ωB97X-D3(BJ) run on product complex of the gas-phase protolysis Pt(MeCp)(CH3)3 + N2H4 → Pt(NH2NH)(CH3)3 + MeCpH, singlet; MeCpH: 1-methylcyclopentadiene finished: H-C bond distance (bond that forms during the reaction) = 1.10 Å, Mayer bond order for the hydrogen–carbon bond established in the course of the reaction = 0.90
ωB97X-D3(BJ) run on transition state of the gas-phase protolysis Ir(MeCp)(cod) + HI → Ir(cod)I + MeCpH, singlet path; MeCpH: 1-methylcyclopentadiene, cod: 1,5-cyclooctadiene finished: incipient H–C bond distance = 1.16 Å, Mayer's bond order for the nascent hydrogen-carbon bond = 0.74
ωB97X-D3(BJ) run on the transition state of the gas-phase silylation Ir(EtCp)(chd) + SiH4 → Ir(SiH3)(chd) + EtCpH, singlet path; EtCpH: 1-ethylcyclopentadiene, chd: 1,3-cyclohexadiene finished: incipient H–C bond distance = 1.64 Å, Mayer's bond order for the nascent hydrogen-carbon bond = 0.35
ωB97X-D3(BJ) run on transition state of the gas-phase reaction Al(CH3CH(CH3)O)(CH3)2 + Si(OH)2(OSiH3)2 → Al(OSi(OH)(OSiH3)2)(CH3CH(CH3)O)(CH3) + CH4, singlet path; second reactant: a molecular model of a geminal silanol; surface modeled: silica finished: incipient H–C bond distance = 1.50 Å, Mayer's bond order for the nascent hydrogen-carbon bond = 0.38
ωB97X-D3(BJ) run on transition state of the gas-phase silylation Ru(C2H5)Cp(CO)2 + SiHCl3 → Ru(SiCl3)Cp(CO)2 + C2H6, singlet reaction channel finished: incipient H–C bond distance = 1.88 Å, Mayer's bond order for the nascent hydrogen-carbon bond = 0.13
ωB97X-D3(BJ) run on transition state of the gas-phase silylation Pt(MeCp)(CH3)3 + SiH4 → Pt(SiH3)(CH3)3 + MeCpH, singlet path; MeCpH: 1-methylcyclopentadiene finished: incipient H–C bond distance = 1.57 Å, Mayer's bond order for the nascent hydrogen-carbon bond = 0.36
ωB97X-D3(BJ) run on transition state of the gas-phase reaction Al(CH3CH(CH3)O)(CH3)2 + Si(OH)(NH2)3 → Al(CH3CH(CH3)O)(OSi(NH2)3)(CH3) + CH4, singlet path; second reactant: a molecular model of a silanol on nitride; surface modeled: silicon nitride finished: incipient H–C bond distance = 1.48 Å, Mayer's bond order for the nascent hydrogen-carbon bond = 0.40
ωB97X-D3(BJ) run on transition state of the gas-phase reaction CoCp(CO)2 + Si(NH2)4 → Co(NHSi(NH2)3)(CO)2 + CpH, triplet path; second reactant: a molecular model of an amino group; surface modeled: silicon nitride (remark: another of the model's groups binds in the highest saddle, which may lie too low) finished: incipient H–C bond distance = 1.29 Å, Mayer's bond order for the nascent hydrogen-carbon bond = 0.61
ωB97X-D3(BJ) run on reactant complex of the gas-phase reaction HfCp2Cl2 + B(OH)(OSiH3)2 → Hf(OB(OSiH3)2)CpCl2 + CpH, singlet; second reactant: a molecular model of boron's hydroxyl; surface modeled: silica finished: H-C bond distance (bond that forms during the reaction) = 3.21 Å, Mayer bond order for the hydrogen–carbon bond established in the course of the reaction = 0.00
ωB97X-D3(BJ) run on an intermediate of the gas-phase silylation RhCp(CO)2 + SiH4 → Rh(SiH3)(CO)2 + CpH, singlet, whose only reacting bonds are the old Rh-C and the new Rh-Si finished: H-C bond distance (bond that forms during the reaction) = 2.58 Å, Mayer bond order for the hydrogen–carbon bond established in the course of the reaction = 0.00
ωB97X-D3(BJ) run on reactant complex of the gas-phase protolysis Pt(CH3)2(cod) + HCl → Pt(CH3)(cod)Cl + CH4, singlet; cod: 1,5-cyclooctadiene finished: H-C bond distance (bond that forms during the reaction) = 2.62 Å, Mayer bond order for the hydrogen–carbon bond established in the course of the reaction = 0.00
ωB97X-D3(BJ) run on the transition state of the gas-phase reaction Al(CH3)3 + SiH3NHSiH3 → Al(N(SiH3)2)(CH3)2 + CH4, singlet path; second reactant: a molecular model of an imide bridge; surface modeled: silicon nitride finished: incipient H–C bond distance = 1.48 Å, Mayer's bond order for the nascent hydrogen-carbon bond = 0.42
ωB97X-D3(BJ) run on activated complex of the gas-phase reaction in which SiH4 silylates Rh(CH2CHCH2)(CO)2 to yield Rh(SiH3)(CO)2 and CH3CHCH2, 2-step reaction in the singlet state, step 2 finished: H-C bond distance (bond that forms during the reaction) = 1.61 Å, Mayer bond order for the hydrogen–carbon bond established in the course of the reaction = 0.35
ωB97X-D3(BJ) run on transition state of the gas-phase protolysis Ru(EtCp)(dmpd) + HI → Ru(EtCp)I + Hdmpd, singlet path, step 1 of 2; Hdmpd: 2,4-dimethyl-1,3-pentadiene, dmpd: 2,4-dimethylpentadienyl finished: H-C bond distance (bond that forms during the reaction) = 1.59 Å, Mayer bond order for the hydrogen–carbon bond established in the course of the reaction = 0.25
ωB97X-D3(BJ) run on transition state of the gas-phase reaction CoCp2 + Si(OH)(NH2)3 → Co(OSi(NH2)3)Cp + CpH, doublet path; second reactant: a molecular model of a silanol on nitride; surface modeled: silicon nitride (remark: another of the model's groups binds in the highest saddle, which may lie too low) finished: incipient H–C bond distance = 1.32 Å, Mayer's bond order for the nascent hydrogen-carbon bond = 0.55
ωB97X-D3(BJ) run on transition state of the gas-phase reaction Hf(CH3O)3Cp + Si(NH2)4 → Hf(NHSi(NH2)3)(CH3O)3 + CpH, singlet path; second reactant: a molecular model of an amino group; surface modeled: silicon nitride (remark: another of the model's groups binds in the highest saddle, which may lie too low) finished: incipient H–C bond distance = 1.32 Å, Mayer's bond order for the nascent hydrogen-carbon bond = 0.58